{"formula": "wurtzite GaN with Be on 4.17% of the cation sites and Si on 4.17% of the cation sites", "case": "stress-free, one quasi-random Ga44Be2Si2N48 cell, single domain", "xc": "r2SCAN+rVV10", "remark": "this method missed its lab check", "piezo coefficient d33 [pm/V]": 2.5, "piezo coefficient d31 [pm/V]": -1.3, "piezo coefficient d15 [pm/V]": -2.8, "clamped-film piezoelectric coefficient d33,f along c [pm/V]": 1.84}
{"formula": "polar orthorhombic (Pca21) Hf0.5Zr0.5O2 with Y on 12.5% of the cation sites and F on 6.25% of the anion sites", "case": "zero stress, single Hf14Zr14Y4O60F4 SQS, single domain, axis 1 ∥ long axis, axis 3 ∥ P (fluorite reference)", "xc": "r²SCAN", "remark": "not checked against measurements", "piezo coefficient d33 [pm/V]": -1.7, "piezo coefficient d31 [pm/V]": -3.5, "piezo coefficient d32 [pm/V]": -1.9, "piezo coefficient d15 [pm/V]": -3.3, "piezo coefficient d24 [pm/V]": 7.4, "clamped-film piezoelectric coefficient d33,f along c [pm/V]": -3.28}